DFT results

Compound, Symmetry, Case, measured, Method, Theoretical minimum direct band gap [eV]
AlB2PAs2, P3m1, -, -, GW (G₀W₀@PBE), 2.447
LiF2H, R-3m, -1% biaxial strain in the (0001) plane, -, GW (G₀W₀@PBE), 12.61
W3S5Te, -, sheet, -, GFN1-xTB (tight binding), 2.149
CdZn2S3, "P3m1, no. 156", -, -, PBE0, 3.123
SiGe, Cm, +0.8% biaxial strain in the (010) plane, -, HSE06, 1.615
ordered GaP0.5As0.5, "Cm, no. 8", "+3% strain along [100], no Poisson relaxation", "GaP0.5As0.5 (alloy, F-43m): smallest direct gap = 2.04 eV (polycrystal, 1e+17 carriers per cm³, 300 K, electroreflectance)", HSE06@PBE, 1.540
Li2BiNbO6, "Amm2, no. 38", +3% strain applied along the [010] axis, -, PBEsol, 0.315
K6ZnTe4, "P6_3mc, no. 186", -, -, HSE06@PBE, 2.290